Calculated properties

Formula & Symmetry & Theory & Result \\
\hline
Ba$_4$ISbTe$_2$ & I4/mmm & M06-SX & calculated band gap 1.25 eV \\
TiNbCo6 & Fm-3m & RPA@r2SCAN & energy of formation -0.11 eV per atom \\